Calculated properties

According to hybrid DFT (HSE06), Sn on Zn's site with added H near the interface of amorphous Al2O3 on ZnO(11-20) (in the ZnO, 2.3 Å away from interface 1) (remark: one site in one model; a metastable level; this method missed its lab check) has a Fermi level position above the ZnO VBM where the stable charge state changes between +2 and +1 of 1.72 eV.